{"formula": "bilayer with HfSSe on top of MoₓW₁₋ₓSe₂ (x = 0.75)", "xc": "HSE06 with r2SCAN's spin-orbit shift", "calculated band gap E_g of Mo₀.₇₅W₀.₂₅Se₂ [eV]": 1.776, "calculated band gap E_g of HfSSe [eV]": 1.411}
{"formula": "WTe2 on MoSeS", "xc": "HSE06 with r2SCAN's spin-orbit shift", "calculated band gap E_g of MoSeS [eV]": 1.938, "calculated band gap E_g of WTe₂ [eV]": 1.139}
{"formula": "bilayer with PtSTe on top of MoTeS", "xc": "HSE06 with r2SCAN's spin-orbit shift", "calculated band gap E_g of MoTeS [eV]": 1.490, "calculated band gap E_g of PtSTe [eV]": 1.230}
{"formula": "MoSTe on WSTe", "xc": "HSE06 with r2SCAN's spin-orbit shift", "calculated band gap E_g of WSTe [eV]": 1.649, "calculated band gap E_g of MoSTe [eV]": 1.490}
{"formula": "bilayer with WSTe on top of WSe₂", "xc": "HSE06 with r2SCAN's spin-orbit shift", "calculated band gap E_g of WSe₂ [eV]": 1.720, "calculated band gap E_g of WSTe [eV]": 1.649}
{"formula": "WTeS on PtS2", "xc": "HSE06 with r2SCAN's spin-orbit shift", "calculated band gap E_g of PtS₂ [eV]": 2.621, "calculated band gap E_g of WTeS [eV]": 1.649}
{"formula": "bilayer with CdPSe₃ on top of MoS₂", "xc": "HSE06 with r2SCAN's spin-orbit shift", "calculated band gap E_g of MoS₂ [eV]": 2.074, "calculated band gap E_g of CdPSe₃ [eV]": 2.368}
{"formula": "bilayer with InSe on top of HgI₂", "xc": "HSE06 with r2SCAN's spin-orbit shift", "calculated band gap E_g of HgI₂ [eV]": 2.560, "calculated band gap E_g of InSe [eV]": 2.388}
{"formula": "bilayer with MoSTe on top of MoTe₂", "xc": "HSE06 with r2SCAN's spin-orbit shift", "calculated band gap E_g of MoTe₂ [eV]": 1.367, "calculated band gap E_g of MoSTe [eV]": 1.490}
{"formula": "bilayer with HfS₂ on top of SiH", "xc": "HSE06 with r2SCAN's spin-orbit shift", "calculated band gap E_g of SiH [eV]": 2.907, "calculated band gap E_g of HfS₂ [eV]": 2.007}
{"formula": "bilayer with PtSTe on top of WSe₂", "xc": "HSE06 with r2SCAN's spin-orbit shift", "calculated band gap E_g of WSe₂ [eV]": 1.720, "calculated band gap E_g of PtSTe [eV]": 1.230}
{"formula": "bilayer with MoS₂ on top of ZrNBr", "xc": "HSE06 with r2SCAN's spin-orbit shift", "calculated band gap E_g of ZrNBr [eV]": 2.579, "calculated band gap E_g of MoS₂ [eV]": 2.074}